Relaxed structures from a DFT study of P on In's site near the interface of pseudomorphic In0.5Ga0.5As on InP(001)

They can include metastable forms and reference structures, such as a clean host or a free molecule. Learned potentials proposed many of the starting structures, and made any amorphous part.

A periodic cell (As112Ga48In143P81), relaxed in HSE06:
384
Lattice="11.8138 11.8138 0 -11.8138 11.8138 0 0 0 35.5036" pbc="T T T"
As -1.534 1.57 0.742
As 1.536 4.34 0.745
As -7.442 7.479 0.746
As -1.536 7.478 0.745
As 4.372 7.477 0.745
As -4.373 10.248 0.749
As 1.533 10.248 0.745
As 7.442 10.247 0.744
As -7.442 13.384 0.748
As -1.537 13.385 0.749
As 4.371 13.385 0.743
As -4.372 16.153 0.749
As 1.534 16.155 0.747
As 7.442 16.156 0.741
As -1.535 19.291 0.747
As 1.536 22.062 0.746
In -0.002 0 2.179
Ga 2.952 2.952 2.231
In -5.908 5.907 2.179
In -0.001 5.907 2.178
In 5.905 5.906 2.182
Ga -8.861 8.859 2.232
Ga -2.955 8.859 2.231
Ga 2.952 8.859 2.228
Ga 8.859 8.859 2.23
In -5.908 11.813 2.185
In -0.002 11.813 2.182
In 5.905 11.813 2.177
Ga -2.955 14.765 2.235
Ga 2.952 14.766 2.23
Ga 8.859 14.766 2.224
In -0.001 17.72 2.183
As -1.595 4.446 3.667
As 4.311 4.448 3.675
As -4.308 7.354 3.672
As 1.599 7.355 3.671
As -7.502 10.354 3.677
As -1.596 10.355 3.675
As 4.312 10.355 3.671
As 10.219 10.356 3.673
As -10.215 13.262 3.673
As -4.307 13.261 3.679
As 1.599 13.262 3.674
As 7.507 13.262 3.669
As -1.594 16.261 3.678
As 4.312 16.263 3.673
As -4.307 19.169 3.674
As 1.6 19.169 3.676
In 0 2.947 5.119
In -5.904 8.851 5.123
In 0.002 8.851 5.12
In 5.908 8.853 5.12
In -5.907 14.76 5.124
In 0.003 14.758 5.125
In 5.91 14.759 5.118
In 0.001 20.667 5.121
Ga -2.951 5.894 5.156
Ga 2.954 5.899 5.162
Ga -8.861 11.806 5.163
Ga -2.952 11.802 5.168
Ga 2.956 11.804 5.16
Ga 8.862 11.807 5.16
Ga -2.952 17.712 5.165
Ga 2.957 17.711 5.165
As -4.316 4.409 6.607
As 1.586 4.412 6.61
As -1.578 7.371 6.604
As 4.327 7.379 6.61
As -10.226 10.318 6.612
As -4.316 10.311 6.618
As 1.59 10.316 6.609
As 7.497 10.318 6.61
As -7.49 13.286 6.612
As -1.577 13.283 6.615
As 4.331 13.284 6.607
As 10.234 13.287 6.609
As -4.319 16.223 6.614
As 1.592 16.221 6.615
As -1.579 19.193 6.612
As 4.329 19.192 6.614
In 0.002 5.892 8.083
Ga -2.943 8.828 8.08
Ga 2.959 8.846 8.08
In -5.908 11.796 8.079
In 0.008 11.795 8.083
In 5.913 11.8 8.08
Ga -2.95 14.749 8.083
Ga 2.964 14.747 8.082
Ga -8.862 14.753 8.081
Ga 8.865 14.753 8.08
In -5.905 17.706 8.082
In 0.005 17.705 8.082
In 5.916 17.704 8.081
Ga -2.949 20.66 8.081
Ga 2.957 20.659 8.082
In 0.002 23.615 8.08
As 4.316 4.413 9.548
As 1.597 7.367 9.549
As -1.573 10.296 9.543
As 4.326 10.317 9.548
As 10.23 10.319 9.549
As -4.311 13.265 9.547
As 7.508 13.274 9.549
As -1.583 16.222 9.549
As 4.333 16.218 9.549
As -4.307 19.178 9.549
As -1.587 4.412 9.553
As -4.305 7.356 9.557
As -7.496 10.32 9.553
As -10.222 13.275 9.552
As 1.609 13.263 9.551
As 1.601 19.177 9.55
In 0 2.934 11.027
Ga -2.945 5.877 11.035
Ga 2.955 5.889 11.018
In -5.902 8.836 11.016
In 0.024 8.841 11.038
In 5.916 8.84 11.018
Ga -8.863 11.795 11.022
Ga -2.949 11.762 10.994
Ga 2.973 11.788 11.028
Ga 8.867 11.794 11.017
In -5.909 14.743 11.012
In 0.011 14.739 11.011
In 5.923 14.745 11.028
Ga -2.947 17.696 11.018
Ga 2.969 17.694 11.011
In 0.005 20.652 11.018
As -1.564 13.209 12.443
As -4.305 4.397 12.516
As 1.585 4.423 12.492
As -1.578 7.36 12.496
As 4.333 7.351 12.485
As -10.229 10.323 12.492
As -4.328 10.325 12.488
As 1.626 10.313 12.514
As 7.502 10.324 12.484
As 4.35 13.25 12.499
As -7.494 13.264 12.489
As 10.234 13.256 12.496
As -4.317 16.217 12.476
As 1.609 16.216 12.473
As -1.574 19.164 12.486
As 4.333 19.164 12.484
Ga -2.953 8.847 13.938
Ga -8.863 14.749 13.94
Ga -2.949 14.672 13.866
Ga 2.975 14.737 13.935
Ga -2.951 20.649 13.933
Ga 2.957 20.644 13.933
In 0.007 5.893 13.987
Ga 3.011 8.836 13.975
In -5.922 11.787 13.986
In 0.023 11.785 13.979
In 5.934 11.783 13.999
Ga 8.873 14.714 13.979
In -5.901 17.692 13.967
In 0.022 17.683 13.957
In 5.916 17.698 13.979
In -0.004 23.598 13.99
As -1.549 16.076 15.303
As -1.594 4.396 15.439
As 4.313 4.388 15.424
As -4.314 7.399 15.427
As 1.611 7.395 15.436
As -7.528 10.297 15.435
As -1.592 10.301 15.424
As 10.233 10.264 15.437
As -10.226 13.297 15.429
As -4.318 13.29 15.415
As 1.64 13.266 15.427
As 4.331 16.188 15.426
As -4.27 19.154 15.403
As 1.61 19.184 15.409
As 4.409 10.259 15.494
As 7.535 13.232 15.497
Ga -2.849 17.578 16.724
In 0.013 2.952 16.926
Ga -2.955 5.906 16.872
Ga 2.967 5.892 16.869
In -5.918 8.85 16.92
In 0.008 8.855 16.919
Ga -8.906 11.782 16.888
Ga -2.954 11.803 16.861
Ga 3.006 11.776 16.875
In -5.916 14.741 16.923
In 0.031 14.727 16.9
In 5.928 14.74 16.925
Ga 2.959 17.69 16.856
In -0.048 20.539 16.926
In 6.041 8.779 16.997
Ga 8.932 11.729 16.954
As -1.699 19.035 18.241
As -10.359 10.383 18.344
As -4.379 10.425 18.346
As -1.536 13.194 18.342
As -4.34 16.322 18.294
As 1.54 16.315 18.339
As 4.348 19.105 18.349
As -4.383 4.531 18.355
As 1.543 4.526 18.363
As -1.536 7.295 18.353
As 4.376 7.297 18.361
As 1.542 10.428 18.351
As -7.467 13.179 18.352
As 4.42 13.159 18.37
As 10.278 13.221 18.379
As 7.588 10.292 18.609
In -0.082 17.755 19.823
In -2.966 2.983 19.924
In -2.959 8.865 19.906
In 2.953 8.87 19.914
In -0.002 11.817 19.948
In -8.836 14.786 19.916
In -2.963 14.768 19.892
In 2.966 14.755 19.895
In -5.789 17.801 19.894
In 2.917 20.678 19.902
In 0.001 5.918 19.956
In -5.917 11.808 19.95
In 5.938 11.801 20.024
In 11.757 11.786 19.969
In 5.889 17.735 19.953
P -2.847 20.775 20.114
P 7.496 7.661 21.33
P 1.449 1.498 21.396
P -1.474 4.431 21.414
P -4.448 7.416 21.404
P 1.473 7.416 21.409
P -7.401 10.317 21.396
P -1.474 10.323 21.402
P 4.402 10.346 21.428
P -4.444 13.314 21.394
P 1.455 13.332 21.398
P 7.342 13.384 21.439
P -7.307 16.293 21.368
P -1.482 16.253 21.365
P 4.393 16.26 21.403
P 1.377 19.237 21.355
P 10.124 10.404 21.481
In 2.986 5.93 22.843
In -2.918 17.804 22.803
In 2.883 17.766 22.829
In 0.008 2.98 22.898
In -2.964 5.928 22.866
In -5.926 8.872 22.892
In -0.004 8.874 22.898
In 5.913 8.948 22.91
In -8.869 11.831 22.852
In -2.961 11.824 22.853
In 2.921 11.852 22.878
In -5.899 14.797 22.877
In -0.024 14.802 22.875
In 5.856 14.832 22.918
In -0.077 20.706 22.858
In 8.787 11.962 22.982
P 1.501 4.468 24.337
P 4.448 7.412 24.335
P -4.438 10.357 24.344
P -7.39 13.312 24.331
P -1.493 13.307 24.336
P -4.416 16.323 24.293
P 1.453 16.278 24.344
P 4.384 19.211 24.332
P 1.432 22.184 24.314
P -1.475 1.556 24.41
P -4.446 4.476 24.365
P -1.488 7.395 24.354
P 1.467 10.364 24.359
P 7.362 10.405 24.409
P 4.4 13.318 24.366
P -1.499 19.231 24.367
In -0.008 0.027 25.833
In 2.956 2.975 25.816
In -5.942 5.944 25.822
In 0.007 5.929 25.817
In 5.914 5.934 25.813
In -2.966 8.879 25.821
In 2.957 8.884 25.817
In 8.845 8.897 25.845
In -5.915 11.837 25.811
In -0.018 11.84 25.823
In -2.963 14.815 25.787
In 2.924 14.803 25.828
In -0.014 17.746 25.828
In 2.917 20.704 25.798
In -2.972 3.02 25.864
In 5.869 11.862 25.867
P 1.476 1.503 27.295
P -1.472 4.478 27.316
P 4.436 4.455 27.285
P -4.45 7.408 27.294
P 1.479 7.406 27.291
P 7.372 7.407 27.305
P -7.404 10.36 27.275
P -1.488 10.357 27.294
P 4.41 10.359 27.316
P 10.332 10.367 27.309
P -4.436 13.327 27.27
P 1.457 13.314 27.299
P 7.37 13.33 27.317
P -1.492 16.268 27.293
P 4.412 16.271 27.3
P 1.462 19.225 27.295
In -0.003 2.976 28.771
In -2.967 5.944 28.778
In 2.954 5.925 28.765
In -5.928 8.888 28.759
In -0.005 8.881 28.763
In 5.896 8.882 28.778
In -8.865 11.834 28.768
In -2.967 11.843 28.757
In 2.931 11.839 28.781
In 8.849 11.842 28.78
In -5.909 14.787 28.762
In -0.018 14.79 28.77
In 5.888 14.801 28.782
In -2.963 17.741 28.775
In 2.937 17.748 28.773
In -0.009 20.696 28.776
P -1.484 1.506 30.247
P -4.432 4.449 30.248
P 1.483 4.442 30.241
P -7.398 7.413 30.242
P -1.486 7.417 30.246
P 4.419 7.405 30.247
P -10.335 10.35 30.244
P 1.469 10.345 30.249
P 7.382 10.349 30.248
P -4.437 10.354 30.231
P -7.39 13.316 30.238
P -1.494 13.314 30.242
P 4.412 13.318 30.248
P -4.431 16.252 30.244
P 1.469 16.256 30.242
P -1.489 19.222 30.247
In -0.005 0.016 31.7
In -2.961 2.972 31.736
In 2.951 2.968 31.733
In -5.917 5.929 31.7
In -0.005 5.923 31.695
In 5.901 5.919 31.701
In -8.868 8.877 31.738
In -2.964 8.885 31.73
In 2.945 8.874 31.737
In 8.853 8.875 31.739
In -5.913 11.83 31.697
In -0.014 11.829 31.7
In 5.896 11.831 31.7
In -2.962 14.781 31.738
In 2.94 14.786 31.738
In -0.009 17.735 31.702
P -1.472 4.465 33.191
P 4.434 4.46 33.194
P -4.44 7.38 33.19
P 1.466 7.372 33.193
P -7.38 10.371 33.193
P -1.48 10.372 33.195
P 4.431 10.369 33.193
P 10.341 10.369 33.193
P -10.343 13.281 33.192
P -4.441 13.279 33.195
P 1.463 13.28 33.193
P 7.374 13.282 33.191
P -1.476 16.275 33.195
P 4.43 16.279 33.192
P -4.439 19.185 33.194
P 1.466 19.188 33.194
In -0.003 2.962 34.643
In -5.912 8.871 34.646
In -0.007 8.869 34.644
In 5.902 8.868 34.645
In -5.911 14.774 34.648
In -0.007 14.775 34.648
In 5.9 14.777 34.643
In -0.005 20.682 34.647
In -2.959 5.918 34.688
In 2.949 5.914 34.691
In -8.864 11.822 34.693
In -2.961 11.823 34.696
In 2.946 11.822 34.691
In 8.855 11.822 34.69
In -2.959 17.727 34.695
In 2.947 17.73 34.694

A periodic cell (As112Ga48In143P81, charge -1, net moment 1 μB), relaxed in HSE06:
384
Lattice="11.8138 11.8138 0 -11.8138 11.8138 0 0 0 35.5036" pbc="T T T"
As -1.535 1.569 0.745
As 1.536 4.339 0.746
As -7.441 7.477 0.745
As -1.534 7.476 0.748
As 4.373 7.476 0.746
As -4.372 10.247 0.747
As 1.536 10.246 0.748
As 7.443 10.246 0.745
As -7.442 13.383 0.746
As -1.535 13.383 0.746
As 4.373 13.383 0.746
As -4.371 16.153 0.746
As 1.535 16.153 0.745
As 7.443 16.153 0.747
As -1.535 19.29 0.745
As 1.536 22.06 0.745
In -0.001 0 2.18
Ga -2.953 2.953 2.23
Ga 2.953 2.954 2.231
In -5.908 5.907 2.18
In 0.001 5.906 2.182
In 5.907 5.907 2.181
Ga -8.861 8.861 2.23
Ga -2.954 8.861 2.231
Ga 2.954 8.86 2.231
Ga 8.86 8.861 2.23
In -5.908 11.814 2.182
In -0.001 11.814 2.181
In 5.907 11.813 2.181
Ga -2.954 14.768 2.231
Ga 2.953 14.768 2.23
In 0 17.721 2.181
As -1.598 4.452 3.672
As 4.309 4.454 3.674
As -4.311 7.361 3.672
As 1.597 7.36 3.674
As -7.505 10.36 3.673
As -1.598 10.361 3.673
As 4.31 10.36 3.674
As 10.216 10.361 3.674
As -10.218 13.267 3.673
As -4.311 13.268 3.673
As 1.596 13.268 3.673
As 7.504 13.267 3.673
As -1.598 16.267 3.674
As 4.309 16.268 3.673
As -4.31 19.175 3.674
As 1.596 19.175 3.673
In -0.002 2.953 5.122
In -5.908 8.86 5.121
In -0.002 8.86 5.121
In 5.906 8.86 5.124
In -5.909 14.767 5.123
In -0.002 14.767 5.123
In 5.906 14.767 5.122
In -0.002 20.674 5.123
Ga -2.955 5.905 5.16
Ga 2.952 5.906 5.164
Ga -8.863 11.813 5.163
Ga -2.956 11.813 5.163
Ga 2.952 11.813 5.163
Ga 8.859 11.814 5.164
Ga -2.955 17.72 5.164
Ga 2.952 17.721 5.163
As -4.324 4.424 6.609
As 1.582 4.422 6.611
As -1.587 7.389 6.606
As 4.321 7.39 6.611
As -10.232 10.331 6.611
As -4.325 10.329 6.61
As 1.582 10.329 6.609
As 7.489 10.33 6.612
As -7.494 13.297 6.61
As -1.587 13.296 6.61
As 4.321 13.298 6.609
As 10.228 13.298 6.611
As -4.326 16.236 6.611
As 1.582 16.237 6.61
As -1.587 19.205 6.611
As 4.321 19.206 6.61
Ga -2.956 2.955 8.082
Ga 2.95 2.952 8.083
In -5.908 5.907 8.082
In -0.004 5.907 8.081
In 5.904 5.905 8.085
Ga -2.956 8.855 8.079
Ga 2.95 8.86 8.082
Ga 8.858 8.86 8.085
In -5.912 11.811 8.082
In -0.004 11.811 8.082
In 5.904 11.814 8.084
In 11.81 11.813 8.085
Ga -2.957 14.764 8.082
Ga 2.952 14.766 8.081
In -0.003 17.72 8.084
Ga 2.951 20.674 8.082
As -1.595 4.431 9.549
As 4.31 4.427 9.549
As 1.586 7.383 9.547
As -1.592 10.326 9.546
As 4.311 10.336 9.547
As 10.218 10.337 9.55
As -4.321 13.287 9.548
As 1.588 13.289 9.545
As 7.495 13.294 9.547
As -1.596 16.241 9.547
As 4.314 16.244 9.546
As -4.319 19.197 9.549
As 1.588 19.199 9.548
As -4.319 7.386 9.55
As -7.503 10.336 9.551
As -10.226 13.291 9.551
In -0.005 2.954 11.024
Ga -2.956 5.909 11.022
Ga 2.947 5.906 11.02
In -5.915 8.858 11.025
In 0.003 8.86 11.029
In 5.904 8.862 11.023
Ga -8.868 11.811 11.025
Ga -2.959 11.8 11.011
Ga 2.95 11.814 11.019
Ga 8.853 11.814 11.021
In -5.912 14.764 11.023
In -0.004 14.764 11.019
In 5.905 14.77 11.022
Ga -2.958 17.717 11.02
Ga 2.95 17.72 11.017
In -0.005 20.673 11.023
As -4.325 4.443 12.489
As 1.581 4.437 12.491
As -1.584 7.374 12.493
As 4.315 7.374 12.481
As -10.239 10.348 12.492
As -4.332 10.344 12.492
As 1.591 10.343 12.494
As 7.485 10.348 12.485
As -7.498 13.28 12.491
As -1.587 13.262 12.47
As 4.317 13.285 12.481
As 10.223 13.285 12.485
As -4.329 16.248 12.485
As 1.581 16.252 12.48
As -1.59 19.187 12.482
As 4.312 19.19 12.49
Ga 2.947 2.95 13.947
Ga -2.957 8.86 13.941
Ga 8.855 8.857 13.939
Ga -2.956 14.744 13.915
Ga 2.948 14.769 13.934
Ga 8.853 14.766 13.943
Ga 2.933 20.668 13.947
In 0.002 5.907 13.992
In 5.902 5.914 13.977
Ga 2.97 8.864 13.953
In -5.921 11.809 13.991
In 0.001 11.814 13.98
In 5.898 11.82 13.979
In 11.792 11.806 13.988
In -0.005 17.719 13.974
In 5.898 17.721 13.981
As -1.597 4.404 15.431
As 4.31 4.406 15.424
As -4.316 7.408 15.426
As 1.606 7.407 15.432
As -7.525 10.312 15.434
As -1.597 10.313 15.426
As 4.335 10.306 15.439
As 10.179 10.335 15.421
As -10.231 13.311 15.427
As -4.319 13.313 15.426
As 1.596 13.315 15.423
As 7.493 13.319 15.418
As -1.596 16.188 15.385
As 4.296 16.228 15.424
As -4.336 19.233 15.409
As 1.567 19.227 15.435
Ga -2.932 17.725 16.797
In -0.007 2.945 16.938
Ga -2.96 5.903 16.871
Ga 2.98 5.919 16.882
In -5.92 8.858 16.921
In 0.008 8.865 16.922
Ga -8.896 11.804 16.884
Ga -2.955 11.817 16.867
Ga 2.972 11.82 16.857
Ga 8.736 11.754 16.91
In -5.914 14.771 16.93
In 0.005 14.779 16.916
In 5.893 14.763 16.909
Ga 2.925 17.718 16.868
In -0.088 20.65 16.921
In 6.023 8.975 16.983
As -4.379 4.516 18.349
As -1.534 7.293 18.348
As 4.416 7.342 18.318
As -10.326 10.398 18.347
As -4.376 10.428 18.348
As 1.551 10.432 18.348
As -1.534 13.203 18.346
As 10.234 13.187 18.323
As -4.344 16.341 18.321
As 4.354 19.106 18.349
As 1.546 4.525 18.353
As -7.456 13.193 18.353
As 4.39 13.181 18.356
As 1.513 16.352 18.368
As -1.685 19.155 18.352
As 7.704 10.233 18.513
In 6.024 11.723 19.821
In 2.957 2.957 19.921
In 0.007 5.91 19.95
In 6.001 5.999 19.903
In -2.954 8.861 19.904
In 2.982 8.863 19.903
In 11.708 11.75 19.927
In 0.007 11.816 19.943
In -2.952 14.774 19.906
In 2.957 14.764 19.886
In 8.861 14.76 19.909
In 5.899 17.721 19.944
In -0.088 17.786 19.91
In 2.931 20.67 19.91
In -5.913 11.812 19.952
P -2.334 20.092 20.711
P 1.426 1.455 21.377
P -1.469 4.414 21.4
P -4.441 7.405 21.4
P 1.483 7.411 21.396
P -7.388 10.315 21.401
P -1.467 10.318 21.399
P 4.468 10.35 21.366
P -4.438 13.311 21.399
P 1.476 13.314 21.399
P 7.343 13.313 21.375
P -1.472 16.225 21.404
P 4.423 16.23 21.399
P -7.317 16.274 21.369
P 1.443 19.22 21.399
P 10.234 10.255 21.501
P -4.301 19.304 21.461
In 2.981 5.914 22.837
In 2.975 11.818 22.834
In 2.935 17.73 22.844
In 0.004 2.948 22.881
In -2.954 5.908 22.854
In -5.914 8.861 22.891
In 0.01 8.864 22.887
In 5.922 8.931 22.888
In -8.875 11.814 22.851
In -2.951 11.817 22.853
In 8.791 11.862 22.886
In -5.903 14.781 22.885
In 0.002 14.771 22.885
In 5.897 14.769 22.878
In -2.923 17.701 22.908
In 0.003 20.663 22.935
P -4.428 4.436 24.344
P 1.498 4.44 24.328
P -1.477 7.38 24.344
P 4.46 7.388 24.326
P -4.425 10.345 24.346
P 1.499 10.348 24.338
P -7.392 13.29 24.334
P -1.475 13.281 24.349
P 4.42 19.188 24.348
P -10.316 10.348 24.374
P 7.384 10.364 24.399
P 4.425 13.289 24.352
P 10.333 13.29 24.352
P -4.423 16.229 24.376
P 1.48 16.254 24.354
P -1.468 19.181 24.402
In 0.002 0.003 25.823
In -2.951 2.964 25.82
In 2.957 2.957 25.813
In -5.908 5.907 25.815
In 0.012 5.907 25.805
In -8.847 8.861 25.833
In -2.95 8.862 25.816
In 2.972 8.86 25.803
In -5.909 11.819 25.81
In 0.012 11.811 25.813
In 5.894 11.832 25.847
In -2.946 14.751 25.834
In 2.953 14.771 25.819
In -5.899 17.723 25.82
In -2.946 20.674 25.841
In 0.013 17.712 25.851
P 1.478 1.484 27.295
P -1.467 4.439 27.292
P 4.433 4.434 27.294
P -4.429 7.385 27.292
P 1.488 7.385 27.283
P 7.381 7.384 27.307
P -7.372 10.343 27.302
P -1.469 10.337 27.291
P 4.426 10.337 27.306
P 10.344 10.346 27.308
P -4.432 13.28 27.303
P 1.478 13.291 27.298
P 7.387 13.304 27.306
P -1.473 16.233 27.312
P 4.433 16.246 27.298
P 1.488 19.199 27.313
In 0.003 2.959 28.766
In -2.948 5.912 28.765
In 2.956 5.909 28.765
In -5.899 8.862 28.769
In 0.008 8.859 28.758
In 5.907 8.863 28.773
In -8.858 11.819 28.766
In -2.948 11.807 28.77
In 2.951 11.815 28.774
In 8.862 11.821 28.774
In -5.905 14.769 28.765
In 0.005 14.76 28.777
In 5.909 14.776 28.774
In -2.951 17.719 28.773
In 2.963 17.72 28.778
In 0.005 20.677 28.773
P -1.478 1.491 30.246
P -4.419 4.43 30.246
P 1.485 4.427 30.244
P -7.381 7.394 30.249
P -1.475 7.394 30.241
P 4.425 7.391 30.246
P -10.327 10.335 30.246
P -4.419 10.328 30.249
P 1.481 10.328 30.246
P 7.39 10.333 30.246
P -7.386 13.301 30.244
P -1.481 13.292 30.249
P 4.427 13.3 30.246
P -4.425 16.236 30.246
P 1.486 16.236 30.249
P -1.479 19.206 30.245
In 0.003 0.004 31.698
In -2.951 2.958 31.736
In 2.955 2.956 31.734
In -5.901 5.91 31.702
In 0.002 5.909 31.697
In 5.908 5.907 31.698
In -8.857 8.863 31.735
In -2.947 8.859 31.737
In 2.954 8.861 31.736
In 8.862 8.862 31.734
In -5.904 11.815 31.696
In 0.001 11.811 31.702
In 5.908 11.816 31.699
In -2.952 14.766 31.735
In 2.956 14.767 31.739
In 0.002 17.721 31.698
P -1.468 4.455 33.194
P 4.437 4.452 33.194
P -4.431 7.364 33.197
P 1.472 7.363 33.195
P -7.375 10.361 33.194
P -1.469 10.357 33.198
P 4.437 10.359 33.194
P 10.345 10.36 33.192
P -10.341 13.272 33.193
P -4.435 13.269 33.194
P 1.472 13.268 33.195
P 7.38 13.272 33.193
P -1.47 16.265 33.193
P 4.44 16.267 33.194
P -4.435 19.177 33.193
P 1.473 19.178 33.192
In 0.001 2.955 34.645
In -5.905 8.862 34.645
In 0.002 8.86 34.648
In 5.908 8.861 34.645
In -5.906 14.768 34.645
In 0.001 14.767 34.645
In 5.908 14.768 34.646
In 0.001 20.675 34.644
In -2.951 5.907 34.694
In 2.954 5.907 34.692
In -8.859 11.815 34.691
In -2.953 11.814 34.693
In 2.955 11.814 34.693
In 8.861 11.815 34.69
In -2.953 17.721 34.691
In 2.955 17.722 34.691
